Relaxed structures from a DFT study of the reaction La-O-H* + SiH3(NiPr2) → La-O-SiH3* + HNiPr2 (next cycle's ligand exchange; following O-H* + LaCp3 → O-La(C5H5)2* + CpH and then O-La(C5H5)2* + H2O → O-La(C5H5)(OH)* + CpH and then O-La(C5H5)(OH)* + H2O → O-La(OH)2* + CpH; the grafted La is bonded to two O and two OH of the surface) on α-cristobalite SiO2(101) with 4.9 single silanols per nm²

They can include metastable forms, forms that only their symmetry keeps from distorting, and reference structures, such as a clean host or a free molecule. Many lattices were held, and may come from another functional. Learned potentials proposed many of the starting structures, and made any amorphous part.

A slab (6 C, 34 H, 1 La, 1 N, 66 O and 33 Si atoms), relaxed in r2SCAN+rVV10 with the first 40 atoms held:
141
Lattice="12.8567 0 0 -2.0524 12.6918 0 0 0 27.5" pbc="T T F"
H 7.08 2.814 6
H 3.353 5.987 6
H -0.375 9.16 6
H 8.755 12.333 6
H 1.73 0.184 6.474
H 10.859 3.357 6.474
H 7.132 6.53 6.474
H 3.405 9.703 6.474
O 5.86 1.102 7.332
O 2.133 4.275 7.332
O 11.262 7.448 7.332
O 7.535 10.621 7.332
Si 6.589 2.542 7.355
Si 2.862 5.715 7.355
Si -0.866 8.888 7.355
Si 8.264 12.061 7.355
Si 2.254 0.294 7.843
O 9.266 0.518 7.774
Si 11.383 3.467 7.843
O 5.539 3.691 7.774
Si 7.656 6.64 7.843
O 1.812 6.864 7.774
Si 3.929 9.813 7.843
O 10.942 10.037 7.774
O 0 2.816 7.898
O 9.129 5.989 7.898
O 5.402 9.162 7.898
O 1.675 12.335 7.898
Si 5.232 0.017 8.345
O 2.383 1.84 8.29
Si 1.505 3.19 8.345
O 11.512 5.013 8.29
Si 10.634 6.363 8.345
O 7.785 8.186 8.29
Si 6.907 9.536 8.345
O 4.058 11.358 8.29
O 7.806 2.577 8.414
O 4.078 5.75 8.414
O 0.351 8.923 8.414
O 9.48 12.096 8.414
Si 9.109 1.723 8.848
Si 5.378 4.893 8.849
O 10.409 2.679 8.865
O 6.679 5.851 8.864
Si 1.649 8.064 8.852
O 2.953 9.019 8.866
Si 10.778 11.238 8.852
O -0.774 12.191 8.866
O 5.269 0.63 9.842
O 1.54 3.815 9.831
O 10.67 7.011 9.82
O 6.882 10.167 9.838
O 5.191 4.299 10.335
O 1.444 7.464 10.336
O 10.546 10.667 10.344
O 8.942 1.157 10.352
O 0.072 2.135 11.228
O 9.147 5.36 11.18
Si 9.966 6.757 11.241
O 1.701 11.688 11.246
Si 4.537 0.409 11.261
Si 0.864 3.552 11.268
O 5.4 8.557 11.301
Si 6.228 9.947 11.298
O 3.57 1.659 11.578
O -0.173 4.758 11.575
O 8.955 7.971 11.566
O 5.245 11.18 11.674
Si 9.402 1.412 11.883
Si 5.644 4.541 11.87
Si 1.901 7.687 11.874
Si 11.05 10.847 11.874
O 7.116 3.924 12.142
O 3.359 7.043 12.134
O -0.349 10.2 12.062
O 10.853 0.777 12.19
O 9.529 2.982 12.242
O 5.775 6.116 12.199
O 2.023 9.247 12.239
Si 8.657 4.337 12.343
O -1.69 12.409 12.276
Si 12.419 1.113 12.385
O 1.986 3.562 12.43
O 11.103 6.725 12.393
Si 4.895 7.459 12.389
O 7.403 9.927 12.41
Si 1.185 10.632 12.396
O 5.666 0.406 12.462
Si -0.414 5.876 12.72
Si 8.733 9.066 12.74
O 8.296 0.693 12.818
Si 3.344 2.736 12.799
O 4.586 3.79 12.82
O 0.829 6.906 12.813
O 9.992 10.076 12.832
Si 5.03 12.322 12.793
O -0.172 1.807 13.842
O 8.889 5.063 13.793
O 1.393 11.265 13.837
O 5.054 8.04 13.897
H 0.754 1.802 14.129
H 9.8 5.028 14.122
O -0.724 5.137 14.144
O 3.208 1.975 14.19
H -0.409 4.227 14.231
H 8.601 7.35 14.164
H 5.936 8.327 14.167
O 8.469 8.308 14.157
O 4.797 11.696 14.267
H 0.038 8.892 14.854
La 4.425 0.225 14.998
H 2.133 9.23 15.089
H 4.929 12.303 15.072
H 1.33 6.875 15.27
H 3.087 6.967 15.347
H 10.718 10.079 15.29
H -0.72 11.123 15.424
H 10.912 7.636 15.477
C 2.165 7.233 15.871
C -0.354 9.029 15.869
C -1.235 10.271 15.872
O 6.355 0.622 16.14
C 2.126 8.744 16.073
C -1.176 7.796 16.239
H 4.243 8.95 16.213
H -0.571 6.891 16.301
H 7.005 1.103 16.655
N 0.866 9.23 16.734
H 2.157 6.708 16.832
C 3.372 9.196 16.823
H -1.539 10.537 16.89
H 1.1 10.827 16.863
H 3.389 10.273 17.011
O 1.313 11.845 16.983
H 11.158 7.94 17.191
H 3.481 8.679 17.783
H 1.708 11.926 17.857
Si 0.667 8.905 18.448
H 0.809 7.483 18.848
H -0.669 9.394 18.849
H 1.683 9.694 19.186

A slab (6 C, 34 H, 1 La, 1 N, 66 O and 33 Si atoms), relaxed in r2SCAN+rVV10 with the first 40 atoms held:
141
Lattice="12.8567 0 0 -2.0524 12.6918 0 0 0 27.5" pbc="T T F"
H 7.08 2.814 6
H 3.353 5.987 6
H -0.375 9.16 6
H 8.755 12.333 6
H 1.73 0.184 6.474
H 10.859 3.357 6.474
H 7.132 6.53 6.474
H 3.405 9.703 6.474
O 5.86 1.102 7.332
O 2.133 4.275 7.332
O 11.262 7.448 7.332
O 7.535 10.621 7.332
Si 6.589 2.542 7.355
Si 2.862 5.715 7.355
Si -0.866 8.888 7.355
Si 8.264 12.061 7.355
Si 2.254 0.294 7.843
O 9.266 0.518 7.774
Si 11.383 3.467 7.843
O 5.539 3.691 7.774
Si 7.656 6.64 7.843
O 1.812 6.864 7.774
Si 3.929 9.813 7.843
O 10.942 10.037 7.774
O 0 2.816 7.898
O 9.129 5.989 7.898
O 5.402 9.162 7.898
O 1.675 12.335 7.898
Si 5.232 0.017 8.345
O 2.383 1.84 8.29
Si 1.505 3.19 8.345
O 11.512 5.013 8.29
Si 10.634 6.363 8.345
O 7.785 8.186 8.29
Si 6.907 9.536 8.345
O 4.058 11.358 8.29
O 7.806 2.577 8.414
O 4.078 5.75 8.414
O 0.351 8.923 8.414
O 9.48 12.096 8.414
Si 9.113 1.724 8.843
Si 5.378 4.891 8.85
Si 10.775 11.236 8.848
O 10.408 2.684 8.864
O 6.678 5.852 8.863
Si 1.65 8.063 8.852
O 2.952 9.021 8.867
O -0.774 12.186 8.869
O 5.279 0.625 9.843
O 1.535 3.825 9.827
O 10.683 7.014 9.816
O 6.851 10.183 9.843
O 8.976 1.138 10.34
O 5.203 4.273 10.327
O 1.451 7.464 10.339
O 10.517 10.64 10.326
O 0.113 2.128 11.235
O 9.176 5.354 11.179
Si 9.992 6.75 11.241
O 1.735 11.675 11.243
Si 4.553 0.411 11.267
Si 0.888 3.557 11.277
O 5.44 8.546 11.313
Si 6.243 9.95 11.327
O 3.566 1.646 11.561
O -0.158 4.748 11.608
O 8.975 7.958 11.568
Si 11.06 10.809 11.839
O 5.263 11.151 11.815
Si 9.457 1.405 11.86
Si 5.675 4.499 11.859
Si 1.932 7.663 11.873
O -0.336 10.144 11.962
O 7.157 3.891 12.116
O 3.398 7.035 12.107
O 10.902 0.761 12.188
O 9.587 2.974 12.209
O 5.81 6.078 12.172
O 2.051 9.23 12.242
O -1.648 12.369 12.225
Si 8.694 4.315 12.331
Si 1.179 10.587 12.318
Si 12.478 1.081 12.374
O 2.029 3.581 12.416
O 11.133 6.735 12.387
Si 4.939 7.422 12.378
O 7.455 9.941 12.403
O 5.68 0.417 12.459
Si -0.391 5.884 12.74
Si 8.763 9.053 12.738
O 8.339 0.706 12.79
Si 3.358 2.712 12.801
O 4.632 3.737 12.817
O 0.874 6.886 12.824
O 10.039 10.044 12.839
Si 5.04 12.38 12.847
O -0.08 1.714 13.847
O 8.925 5.015 13.791
O 1.325 11.295 13.75
O 5.127 7.975 13.891
H 0.854 1.708 14.118
H 9.834 4.964 14.125
O 8.446 8.296 14.149
O 3.184 1.947 14.176
O -0.75 5.186 14.171
H 8.728 7.374 14.218
H 6.039 8.052 14.2
H -0.28 4.375 14.395
O 4.76 12.026 14.407
H 7.484 11.766 14.479
H 1.09 11.026 14.726
H 10.531 1.26 14.777
La 4.567 0.423 15.246
H 5.457 11.921 15.191
H 9.814 11.951 15.247
H 8.844 1.38 15.318
H 6.79 9.767 15.432
C 9.814 0.922 15.525
C 7.695 12.092 15.509
H 4.343 10.004 15.585
H 9.093 10.427 15.755
C 9.05 11.508 15.893
O 1.242 11.446 16.149
N 6.519 11.622 16.326
C 6.377 10.122 16.385
H 10.175 1.29 16.492
C 4.907 9.714 16.47
H 4.835 8.628 16.556
O 5.577 1.391 16.867
H 0.958 10.941 16.911
H 9.31 11.747 16.928
H 7.138 8.371 17.378
H 4.434 10.148 17.355
C 7.148 9.454 17.525
H 5.951 1.919 17.573
H 8.186 9.777 17.588
H 8.114 1.179 17.722
Si 6.319 12.433 17.892
H 6.666 9.654 18.488
H 5.191 11.796 18.599
H 7.542 12.283 18.724

A slab (17 H, 1 La, 66 O and 32 Si atoms), relaxed in r2SCAN+rVV10 with the first 40 atoms held:
116
Lattice="12.8567 0 0 -2.0524 12.6918 0 0 0 27.5" pbc="T T F"
H 7.08 2.814 6
H 3.353 5.987 6
H -0.375 9.16 6
H 8.755 12.333 6
H 1.73 0.184 6.474
H 10.859 3.357 6.474
H 7.132 6.53 6.474
H 3.405 9.703 6.474
O 5.86 1.102 7.332
O 2.133 4.275 7.332
O 11.262 7.448 7.332
O 7.535 10.621 7.332
Si 6.589 2.542 7.355
Si 2.862 5.715 7.355
Si -0.866 8.888 7.355
Si 8.264 12.061 7.355
Si 2.254 0.294 7.843
O 9.266 0.518 7.774
Si 11.383 3.467 7.843
O 5.539 3.691 7.774
Si 7.656 6.64 7.843
O 1.812 6.864 7.774
Si 3.929 9.813 7.843
O 10.942 10.037 7.774
O 0 2.816 7.898
O 9.129 5.989 7.898
O 5.402 9.162 7.898
O 1.675 12.335 7.898
Si 5.232 0.017 8.345
O 2.383 1.84 8.29
Si 1.505 3.19 8.345
O 11.512 5.013 8.29
Si 10.634 6.363 8.345
O 7.785 8.186 8.29
Si 6.907 9.536 8.345
O 4.058 11.358 8.29
O 7.806 2.577 8.414
O 4.078 5.75 8.414
O 0.351 8.923 8.414
O 9.48 12.096 8.414
Si 9.108 1.721 8.847
O 10.408 2.677 8.865
Si 5.378 4.895 8.851
O 6.68 5.85 8.864
Si 1.647 8.063 8.851
O 2.954 9.017 8.867
Si 10.779 11.238 8.85
O -0.773 12.191 8.865
O 5.29 0.622 9.848
O 1.549 3.815 9.832
O 10.641 7.002 9.827
O 6.91 10.17 9.832
O 8.933 1.129 10.34
O 5.186 4.328 10.348
O 1.414 7.466 10.331
O 10.558 10.663 10.34
O 0.071 2.141 11.209
Si 4.568 0.383 11.266
Si 0.875 3.549 11.27
O 9.179 5.371 11.273
Si 9.99 6.774 11.284
O 5.448 8.53 11.282
Si 6.274 9.92 11.289
O 1.751 11.656 11.255
O 3.595 1.621 11.593
O -0.143 4.757 11.602
O 8.992 7.994 11.635
O 5.252 11.135 11.648
Si 9.421 1.38 11.862
Si 5.663 4.533 11.882
Si 1.927 7.657 11.855
Si 11.089 10.856 11.858
O 3.397 7.01 12.018
O -0.314 10.188 12.025
O 10.873 0.735 12.141
O 7.129 3.891 12.106
O 9.54 2.946 12.212
O 2.07 9.216 12.239
O -1.629 12.425 12.234
O 5.791 6.095 12.285
Si 12.431 1.1 12.353
O 2.001 3.521 12.431
Si 8.666 4.298 12.378
O 11.17 6.755 12.388
Si 4.912 7.445 12.369
O 7.434 9.933 12.408
Si 1.216 10.591 12.385
O 5.694 0.367 12.482
Si -0.375 5.881 12.747
O 8.328 0.643 12.81
Si 3.364 2.713 12.799
O 4.606 3.761 12.822
O 0.898 6.877 12.835
Si 8.785 9.115 12.794
O 10.039 10.13 12.846
Si 5.068 12.272 12.768
O -0.197 1.786 13.82
O 1.412 11.214 13.838
O 8.814 4.902 13.876
O 5.102 8.037 13.873
H 4.903 8.966 14.036
H 0.721 1.787 14.127
O 3.249 1.948 14.196
H 9.706 5.104 14.186
O -0.702 5.159 14.17
O 4.844 11.588 14.229
H -0.432 4.236 14.258
O 8.659 8.466 14.268
H 7.925 7.863 14.422
La 4.495 0.236 14.956
H 4.997 12.196 15.021
H 1.127 10.658 15.579
O 6.43 0.634 16.027
H 7.09 1.202 16.429
O 1.344 11.098 16.431
H 1.627 10.42 17.051

A slab (19 H, 1 La, 66 O and 33 Si atoms), relaxed in r2SCAN+rVV10 with the first 40 atoms held:
119
Lattice="12.8567 0 0 -2.0524 12.6918 0 0 0 27.5" pbc="T T F"
H 7.08 2.814 6
H 3.353 5.987 6
H -0.375 9.16 6
H 8.755 12.333 6
H 1.73 0.184 6.474
H 10.859 3.357 6.474
H 7.132 6.53 6.474
H 3.405 9.703 6.474
O 5.86 1.102 7.332
O 2.133 4.275 7.332
O 11.262 7.448 7.332
O 7.535 10.621 7.332
Si 6.589 2.542 7.355
Si 2.862 5.715 7.355
Si -0.866 8.888 7.355
Si 8.264 12.061 7.355
Si 2.254 0.294 7.843
O 9.266 0.518 7.774
Si 11.383 3.467 7.843
O 5.539 3.691 7.774
Si 7.656 6.64 7.843
O 1.812 6.864 7.774
Si 3.929 9.813 7.843
O 10.942 10.037 7.774
O 0 2.816 7.898
O 9.129 5.989 7.898
O 5.402 9.162 7.898
O 1.675 12.335 7.898
Si 5.232 0.017 8.345
O 2.383 1.84 8.29
Si 1.505 3.19 8.345
O 11.512 5.013 8.29
Si 10.634 6.363 8.345
O 7.785 8.186 8.29
Si 6.907 9.536 8.345
O 4.058 11.358 8.29
O 7.806 2.577 8.414
O 4.078 5.75 8.414
O 0.351 8.923 8.414
O 9.48 12.096 8.414
Si 9.11 1.722 8.852
O 10.409 2.678 8.865
Si 5.378 4.894 8.853
O 6.68 5.85 8.863
Si 1.65 8.064 8.853
O 2.952 9.023 8.867
Si 10.775 11.236 8.851
O -0.772 12.186 8.868
O 5.268 0.616 9.848
O 1.529 3.812 9.833
O 10.662 7.01 9.82
O 6.91 10.188 9.823
O 5.187 4.329 10.35
O 1.453 7.483 10.347
O 10.529 10.651 10.335
O 8.939 1.158 10.358
O 0.071 2.138 11.244
O 9.175 5.338 11.196
Si 9.973 6.748 11.25
O 5.432 8.52 11.216
Si 4.534 0.431 11.27
Si 0.862 3.557 11.279
Si 6.238 9.921 11.259
O 1.691 11.708 11.279
O 3.577 1.682 11.562
O -0.168 4.766 11.593
O 8.949 7.955 11.575
O 5.212 11.129 11.617
Si 9.402 1.39 11.895
Si 5.644 4.549 11.889
Si 1.908 7.688 11.888
Si 11.017 10.833 11.868
O -0.374 10.181 12.044
O 7.117 3.93 12.132
O 3.385 7.093 12.142
O 10.857 0.768 12.191
O 9.502 2.952 12.28
O 5.779 6.12 12.26
O 2.012 9.257 12.267
O -1.695 12.392 12.254
Si 12.424 1.103 12.395
O 1.992 3.572 12.431
Si 8.659 4.328 12.363
O 11.125 6.75 12.386
Si 4.928 7.485 12.37
O 7.391 9.933 12.39
Si 1.148 10.616 12.355
O 5.684 0.416 12.454
Si -0.408 5.886 12.741
Si 8.709 9.054 12.741
Si 5.019 12.281 12.722
O 8.306 0.609 12.804
Si 3.34 2.736 12.81
O 4.588 3.788 12.83
O 0.856 6.897 12.827
O 9.976 10.057 12.835
O 8.88 5.075 13.797
O 5.149 8.207 13.818
O 1.347 11.338 13.786
O -0.153 1.765 13.856
O 8.357 8.305 14.142
H 0.766 1.722 14.163
O 3.207 1.946 14.177
H 9.743 4.94 14.213
O -0.75 5.173 14.163
H 8.661 7.393 14.243
H 6.048 8.153 14.175
O 4.719 11.641 14.206
H -0.346 4.315 14.34
H 4.837 10.689 14.325
H 1.243 11.019 14.735
La 4.709 0.501 15.158
H 8.711 2.415 15.356
O 6.328 1.704 15.996
O 1.65 11.512 16.257
Si 7.652 2.546 16.398
H 7.353 3.996 16.55
H 1.439 10.993 17.035
H 8.233 2.068 17.682

A slab (19 H, 1 La, 66 O and 33 Si atoms), relaxed in r2SCAN+rVV10 with the first 40 atoms held:
119
Lattice="12.8567 0 0 -2.0524 12.6918 0 0 0 27.5" pbc="T T F"
H 7.08 2.814 6
H 3.353 5.987 6
H -0.375 9.16 6
H 8.755 12.333 6
H 1.73 0.184 6.474
H 10.859 3.357 6.474
H 7.132 6.53 6.474
H 3.405 9.703 6.474
O 5.86 1.102 7.332
O 2.133 4.275 7.332
O 11.262 7.448 7.332
O 7.535 10.621 7.332
Si 6.589 2.542 7.355
Si 2.862 5.715 7.355
Si -0.866 8.888 7.355
Si 8.264 12.061 7.355
Si 2.254 0.294 7.843
O 9.266 0.518 7.774
Si 11.383 3.467 7.843
O 5.539 3.691 7.774
Si 7.656 6.64 7.843
O 1.812 6.864 7.774
Si 3.929 9.813 7.843
O 10.942 10.037 7.774
O 0 2.816 7.898
O 9.129 5.989 7.898
O 5.402 9.162 7.898
O 1.675 12.335 7.898
Si 5.232 0.017 8.345
O 2.383 1.84 8.29
Si 1.505 3.19 8.345
O 11.512 5.013 8.29
Si 10.634 6.363 8.345
O 7.785 8.186 8.29
Si 6.907 9.536 8.345
O 4.058 11.358 8.29
O 7.806 2.577 8.414
O 4.078 5.75 8.414
O 0.351 8.923 8.414
O 9.48 12.096 8.414
Si 9.11 1.725 8.847
Si 5.374 4.892 8.845
O 10.409 2.679 8.865
O 6.679 5.845 8.865
Si 1.652 8.063 8.852
O 2.951 9.025 8.866
Si 10.777 11.237 8.853
O -0.771 12.187 8.867
O 5.281 0.618 9.848
O 1.536 3.823 9.828
O 10.673 6.987 9.832
O 6.897 10.178 9.833
O 5.14 4.284 10.316
O 1.469 7.471 10.34
O 10.542 10.665 10.345
O 8.942 1.165 10.354
O 0.106 2.136 11.234
Si 4.548 0.412 11.265
Si 0.885 3.562 11.279
O 9.173 5.37 11.259
Si 10.021 6.751 11.285
O 5.477 8.514 11.283
Si 6.265 9.922 11.294
O 1.71 11.689 11.255
O 3.584 1.653 11.574
O -0.152 4.755 11.615
O 9.021 7.98 11.603
O 5.25 11.136 11.676
Si 5.659 4.49 11.832
Si 9.433 1.405 11.877
Si 1.953 7.671 11.874
Si 11.05 10.847 11.872
O 7.125 3.822 11.987
O -0.346 10.178 12.038
O 3.425 7.056 12.108
O 10.883 0.765 12.153
O 5.827 6.059 12.176
O 2.058 9.245 12.239
O 9.531 2.961 12.288
Si 8.626 4.303 12.342
Si 1.183 10.592 12.329
O -1.655 12.407 12.263
Si 12.446 1.11 12.381
O 2.028 3.569 12.417
O 11.171 6.723 12.416
Si 4.972 7.417 12.379
O 7.442 9.949 12.402
O 5.681 0.374 12.465
Si 5.05 12.314 12.75
O 8.34 0.644 12.807
Si 3.362 2.725 12.807
O 4.632 3.749 12.823
Si -0.346 5.874 12.779
O 0.895 6.913 12.822
Si 8.76 9.077 12.762
O 10.017 10.091 12.861
O -0.187 1.79 13.845
O 8.738 5.046 13.787
O 1.396 11.315 13.766
O 5.171 8.001 13.876
H 0.725 1.8 14.17
O 3.225 1.955 14.186
O -0.504 5.181 14.229
H 6.079 8.084 14.195
O 8.417 8.338 14.17
H -0.549 4.219 14.26
H 8.779 7.451 14.297
O 4.784 11.781 14.282
H 8.664 4.482 14.568
H 1.193 10.995 14.687
H 5.543 11.795 14.88
La 4.666 0.477 15.167
H 8.518 2.875 15.509
H 8.781 0.556 15.976
O 6.407 1.515 16.096
O 1.516 11.596 16.29
Si 7.973 1.762 16.352
H 1.276 11.078 17.06
H 8.298 2.094 17.761

A slab (19 H, 1 La, 66 O and 33 Si atoms), relaxed in r2SCAN+rVV10 with the first 40 atoms held:
119
Lattice="12.8567 0 0 -2.0524 12.6918 0 0 0 27.5" pbc="T T F"
H 7.08 2.814 6
H 3.353 5.987 6
H -0.375 9.16 6
H 8.755 12.333 6
H 1.73 0.184 6.474
H 10.859 3.357 6.474
H 7.132 6.53 6.474
H 3.405 9.703 6.474
O 5.86 1.102 7.332
O 2.133 4.275 7.332
O 11.262 7.448 7.332
O 7.535 10.621 7.332
Si 6.589 2.542 7.355
Si 2.862 5.715 7.355
Si -0.866 8.888 7.355
Si 8.264 12.061 7.355
Si 2.254 0.294 7.843
O 9.266 0.518 7.774
Si 11.383 3.467 7.843
O 5.539 3.691 7.774
Si 7.656 6.64 7.843
O 1.812 6.864 7.774
Si 3.929 9.813 7.843
O 10.942 10.037 7.774
O 0 2.816 7.898
O 9.129 5.989 7.898
O 5.402 9.162 7.898
O 1.675 12.335 7.898
Si 5.232 0.017 8.345
O 2.383 1.84 8.29
Si 1.505 3.19 8.345
O 11.512 5.013 8.29
Si 10.634 6.363 8.345
O 7.785 8.186 8.29
Si 6.907 9.536 8.345
O 4.058 11.358 8.29
O 7.806 2.577 8.414
O 4.078 5.75 8.414
O 0.351 8.923 8.414
O 9.48 12.096 8.414
Si 9.11 1.722 8.848
Si 1.649 8.062 8.85
Si 10.775 11.237 8.849
O 10.409 2.679 8.863
Si 5.379 4.893 8.852
O 6.679 5.852 8.862
O 2.949 9.023 8.869
O -0.77 12.184 8.869
O 5.275 0.61 9.85
O 1.54 3.818 9.831
O 10.672 7.023 9.814
O 6.875 10.182 9.833
O 8.952 1.148 10.347
O 5.204 4.298 10.339
O 1.439 7.458 10.332
O 10.527 10.657 10.335
O 0.117 2.131 11.246
O 9.185 5.364 11.191
Si 9.989 6.768 11.246
Si 4.576 0.443 11.287
Si 0.891 3.558 11.283
O 5.435 8.557 11.303
Si 6.245 9.955 11.304
O 1.721 11.723 11.335
O 3.604 1.688 11.567
O -0.15 4.755 11.607
O 8.975 7.976 11.581
O 5.25 11.173 11.707
Si 9.44 1.406 11.871
Si 5.681 4.542 11.869
Si 1.931 7.651 11.862
Si 11.035 10.832 11.859
O -0.355 10.163 12.004
O 7.154 3.919 12.12
O 3.399 7.034 12.081
O 10.891 0.763 12.158
O 9.571 2.975 12.219
O 5.818 6.117 12.193
O 2.042 9.229 12.215
Si 8.695 4.327 12.343
Si 1.168 10.572 12.319
O -1.654 12.388 12.256
Si 12.454 1.096 12.386
O 2.027 3.582 12.43
O 11.146 6.755 12.377
Si 4.929 7.453 12.386
O 7.439 9.959 12.394
O 5.702 0.421 12.476
Si -0.393 5.889 12.739
O 8.342 0.691 12.813
Si 3.379 2.751 12.807
O 4.627 3.797 12.829
O 0.878 6.889 12.826
Si 8.739 9.069 12.755
O 10.016 10.064 12.849
Si 5.066 12.335 12.812
O 8.924 5.028 13.8
O 1.311 11.186 13.842
O -0.149 1.753 13.855
O 5.037 8.03 13.891
H 9.831 4.986 14.14
H 0.769 1.738 14.165
O 3.244 1.967 14.182
O -0.761 5.189 14.164
H 8.668 7.399 14.245
H 5.91 8.25 14.238
O 8.413 8.326 14.161
O 4.842 11.764 14.312
H -0.335 4.349 14.37
H 0.834 10.695 14.544
H 5.062 12.433 15.044
La 4.578 0.394 15.173
H -0.001 10.025 15.822
O 6.589 0.946 15.992
H 7.253 1.448 16.467
O 1.29 12.036 16.668
Si 0.267 10.857 17.061
H -1.058 11.349 17.512
H 0.81 9.914 18.069

A slab (19 H, 1 La, 66 O and 33 Si atoms), relaxed in r2SCAN+rVV10 with the first 40 atoms held:
119
Lattice="12.8567 0 0 -2.0524 12.6918 0 0 0 27.5" pbc="T T F"
H 7.08 2.814 6
H 3.353 5.987 6
H -0.375 9.16 6
H 8.755 12.333 6
H 1.73 0.184 6.474
H 10.859 3.357 6.474
H 7.132 6.53 6.474
H 3.405 9.703 6.474
O 5.86 1.102 7.332
O 2.133 4.275 7.332
O 11.262 7.448 7.332
O 7.535 10.621 7.332
Si 6.589 2.542 7.355
Si 2.862 5.715 7.355
Si -0.866 8.888 7.355
Si 8.264 12.061 7.355
Si 2.254 0.294 7.843
O 9.266 0.518 7.774
Si 11.383 3.467 7.843
O 5.539 3.691 7.774
Si 7.656 6.64 7.843
O 1.812 6.864 7.774
Si 3.929 9.813 7.843
O 10.942 10.037 7.774
O 0 2.816 7.898
O 9.129 5.989 7.898
O 5.402 9.162 7.898
O 1.675 12.335 7.898
Si 5.232 0.017 8.345
O 2.383 1.84 8.29
Si 1.505 3.19 8.345
O 11.512 5.013 8.29
Si 10.634 6.363 8.345
O 7.785 8.186 8.29
Si 6.907 9.536 8.345
O 4.058 11.358 8.29
O 7.806 2.577 8.414
O 4.078 5.75 8.414
O 0.351 8.923 8.414
O 9.48 12.096 8.414
Si 9.107 1.721 8.848
Si 5.382 4.896 8.846
Si 10.774 11.237 8.849
O 10.409 2.674 8.867
O 6.68 5.855 8.862
Si 1.651 8.064 8.855
O 2.952 9.022 8.864
O -0.774 12.186 8.869
O 5.271 0.629 9.842
O 10.675 7.014 9.818
O 6.906 10.2 9.822
O 1.527 3.773 9.853
O 8.91 1.143 10.346
O 5.224 4.313 10.338
O 1.472 7.466 10.344
O 10.502 10.657 10.33
O 9.245 5.311 11.203
O 5.45 8.541 11.226
Si 4.542 0.432 11.264
O 0.086 2.135 11.343
Si 0.9 3.54 11.325
Si 10.012 6.737 11.255
Si 6.262 9.934 11.273
O 1.702 11.716 11.278
O 3.603 1.693 11.585
O -0.114 4.767 11.632
O 8.965 7.92 11.594
O 5.246 11.133 11.685
Si 11.051 10.799 11.844
Si 9.425 1.354 11.867
Si 5.706 4.564 11.862
Si 1.95 7.702 11.877
O -0.342 10.142 11.94
O 10.87 0.686 12.097
O 7.173 3.931 12.127
O 3.422 7.085 12.132
O 5.848 6.138 12.201
O 2.064 9.272 12.216
O 9.557 2.912 12.258
O -1.664 12.349 12.287
O 5.693 0.422 12.447
Si 12.419 1.044 12.426
Si 8.724 4.293 12.358
O 11.166 6.754 12.387
Si 4.965 7.48 12.361
O 7.437 9.932 12.385
Si 1.157 10.61 12.364
O 2.045 3.569 12.464
Si 8.743 9.041 12.741
O 8.331 0.618 12.823
Si 3.419 2.767 12.822
O 4.64 3.842 12.813
Si -0.357 5.91 12.753
O 0.901 6.922 12.835
O 10.029 10.018 12.835
Si 5.021 12.312 12.75
O 8.962 4.993 13.814
O 5.201 8.147 13.831
O 1.226 11.21 13.835
O -0.248 1.641 13.92
H 9.873 4.954 14.144
O 3.411 2.015 14.217
O -0.719 5.223 14.187
H 6.112 8.1 14.158
O 8.379 8.319 14.157
H 8.719 7.425 14.291
O 4.668 11.747 14.264
H -0.228 4.432 14.437
H 0.364 1.158 14.502
H 5.044 10.902 14.536
H -0.362 11.788 14.85
La 4.274 0.139 15.056
O -0.465 12.561 15.437
H -0.67 12.219 16.32
O 2.099 12.486 17.225
H -0.178 11.88 18.206
Si 1.266 12.115 18.557
H 1.747 10.867 19.203
H 3.332 0.512 19.568
